Calculated properties

antipolar orthorhombic (Pbca) Hf0.5Zr0.5O2 with Se on 6.25% of the anion sites, stress-free, one quasi-random Hf16Zr16O60Se4 cell by DFT-PBEsol (remark: not checked against measurements; the antipolar phase is strongly distorted) => total energy relative to the ferroelectric orthorhombic phase (Pca21) -21.2 meV per formula unit
Ba,Mo co-doped antipolar orthorhombic Pbca HfO2 with 6.25% Ba and 6.25% Mo on the cation sites, cell and ions relaxed to zero stress, single Hf28Ba2Mo2O64 SQS cell by DFT (LDA) (remark: not checked against measurements) => total energy relative to the ferroelectric orthorhombic phase (Pca21) -11.6 meV per formula unit
tetragonal (P42/nmc) ZrO2 with Sr on 6.25% of the cation sites and Mo on 6.25% of the cation sites, stress-free, one quasi-random Zr28Sr2Mo2O64 cell by DFT (r2SCAN) (remark: the same calculation in r2SCAN+rVV10 missed its lab check) => total energy relative to the ferroelectric orthorhombic phase (Pca21) -29.8 meV per formula unit
monoclinic (P21/c) Hf0.5Zr0.5O2 with Al on 3.12% of the cation sites, Gd on 3.12% of the cation sites and compensating vacancies on 1.56% of the O sites, stress-free, one quasi-random Hf15Zr15AlGdO63 cell by DFT (r2SCAN) (remark: not checked against measurements) => total energy relative to the ferroelectric orthorhombic phase (Pca21) -48.6 meV per formula unit
HfO2 in the monoclinic P21/c phase with cation-site fractions of 12.5% La and 6.25% Si and a compensating O-site vacancy fraction of 3.12%, cell and ions relaxed to zero stress, single Hf26La4Si2O62 SQS cell by DFT (LDA) (remark: not checked against measurements; a more distorted form of the stress-free monoclinic phase is lower) => total energy relative to the ferroelectric orthorhombic phase (Pca21) 15.4 meV per formula unit
tetragonal (P42/nmc) HfO2 with Al on 6.25% of the cation sites and W on 3.12% of the cation sites, stress-free, one quasi-random Hf29Al2WO64 cell by DFT (LDA) (remark: the same calculation in r2SCAN+rVV10 missed its lab check; the tetragonal cell is distorted, and is tetragonal only on average) => total energy relative to the ferroelectric orthorhombic phase (Pca21) 19.9 meV per formula unit
tetragonal P42/nmc ZrO2 in which N replaces 3.12% and H replaces 3.12% of the anions, unstrained Zr32O60N2H2 supercell by DFT (LDA) (remark: the same calculation in r2SCAN+rVV10 missed its lab check) => total energy relative to the ferroelectric orthorhombic phase (Pca21) 0.6 meV per formula unit
tetragonal ZrO2:Y,V (P42/nmc, 9.38% Y and 9.38% V relative to all cations), cell and ions relaxed to zero stress, single Zr26Y3V3O64 SQS cell by r²SCAN+rVV10 (remark: this method missed its lab check; the polar phase is strongly distorted) => total energy relative to the ferroelectric orthorhombic phase (Pca21) -45.7 meV per formula unit
HfO2:Sr,W (6.25 and 6.25 cat%, respectively) in the monoclinic P21/c phase, cell and ions relaxed to zero stress, single Hf28Sr2W2O64 SQS cell by DFT-PBEsol (remark: not checked against measurements) => total energy relative to the ferroelectric orthorhombic phase (Pca21) -40.9 meV per formula unit
Tm-doped tetragonal (P42/nmc) Hf0.5Zr0.5O2 with Tm on 18.8% of cation sites and compensating vacancies on 4.69% of O sites, cell and ions relaxed to zero stress, single Hf13Zr13Tm6O61 SQS cell by DFT-PBEsol (remark: the same calculation in r2SCAN+rVV10 missed its lab check; the polar phase is strongly distorted; nearer to cubic than to tetragonal) => total energy relative to the ferroelectric orthorhombic phase (Pca21) -46.4 meV per formula unit
tetragonal (P42/nmc) ZrO2 with La on 3.12% of the cation sites, Sc on 3.12% of the cation sites and compensating vacancies on 1.56% of the O sites, stress-free, one quasi-random Zr30LaScO63 cell by DFT-PBEsol (remark: the same calculation in r2SCAN+rVV10 missed its lab check) => total energy relative to the ferroelectric orthorhombic phase (Pca21) 4.8 meV per formula unit
tetragonal Hf0.5Zr0.5O2:Sc,Mo (P42/nmc, 12.5% Sc and 6.25% Mo relative to all cations), cell and ions relaxed to zero stress, single Hf13Zr13Sc4Mo2O64 SQS cell by r²SCAN+rVV10 (remark: this method missed its lab check) => total energy relative to the ferroelectric orthorhombic phase (Pca21) 12.6 meV per formula unit
Y-doped antipolar orthorhombic Pbca Hf0.25Zr0.75O2 with 6.25% Y on the cation sites and 1.56% charge-compensating O vacancies on the O sites, cell and ions relaxed to zero stress, single Zr23Hf7Y2O63 SQS cell by DFT-PBEsol (remark: not checked against measurements) => total energy relative to the ferroelectric orthorhombic phase (Pca21) -8.6 meV per formula unit
La,W co-doped antipolar orthorhombic Pbca Hf0.5Zr0.5O2 with 6.25% La and 3.12% W on the cation sites, cell and ions relaxed to zero stress, single Zr15Hf14La2WO64 SQS cell by DFT (LDA) (remark: not checked against measurements) => total energy relative to the ferroelectric orthorhombic phase (Pca21) -16.4 meV per formula unit
t-phase ZrO2 (P42/nmc) anion-doped with S on 6.25% of the anion sublattice, unstrained Zr32O60S4 supercell by r²SCAN+rVV10 (remark: this method missed its lab check; the tetragonal cell is distorted, and is tetragonal only on average) => total energy relative to the ferroelectric orthorhombic phase (Pca21) 41.7 meV per formula unit
antipolar orthorhombic (Pbca) ZrO2 with Y on 6.25% of the cation sites and Cl on 3.12% of the anion sites, stress-free, one quasi-random Zr30Y2O62Cl2 cell by r²SCAN+rVV10 (remark: not checked against measurements) => total energy relative to the ferroelectric orthorhombic phase (Pca21) -16.4 meV per formula unit